Computed values

clean Cu(111), surface Cu atom (bonded to 11 Cu, and to Al of the adsorbate; 2.0 Å below the adsorbate-free surface's top heavy atom; one of 3 alike) beside the adsorbed product of the step AlMe* → Al* + Me* (earlier: AlMe3 monomer dissociates at its bond to Me, then the fragment gives Me to the face), coverage 1.14 per nm² by r²SCAN+rVV10 (remark: the product may have lower forms) -> shortest Cu–Cu bond length 2.50 Å, maximum Cu–Cu bond length 2.55 Å, r(Cu_surf–Al_ads) 2.65 Å